First-principles data

At the GGA-PBEsol level, a neutral O vacancy in FeCuO3 (R-3) (40-atom cell) (remark: not the ground state; doubtful: the moment doesn't fit the electron count, so bands are partly filled on this k-mesh) shows a calculated gap between filled and empty levels of 0.000 eV.

At the GGA-PBEsol level, V2MoPd (No. 123) shows an elastic Debye temperature of 394.6 K.

At the r²SCAN+D3(BJ)-ATM level, Bi-site Ti (Ti_Bi) in SrBi2O6 (No. 162) (1 of 6 replaced) shows a net spin moment of the cell of 1 μB and a largest spin moment on one atom of 0.158 μB.

According to r²SCAN, Nb2Sn3Pb (No. 43) has an energy of formation of -0.06 eV/atom.